First-principles data

When a surface Ru atom (bonded to 9 Ru, and to S of the adsorbate; 0.1 Å above the adsorbate-free surface's top heavy atom; one of 2 alike) beside intact adsorbed EtSH on adsorbate-free Ru (0001) facet (coverage 0.99 per nm²) is calculated with RPBE ΔSCF on r2SCAN+rVV10 geometries (remark: its lab check passed, but had no case like this; at best metastable, as a reacted form is lower), the Ru 3d5/2 core-level binding energy relative to EF (calibrated against one experimental peak) is 279.77 eV and the Ru 3d5/2 core-level shift with respect to the substrate line is -0.23 eV.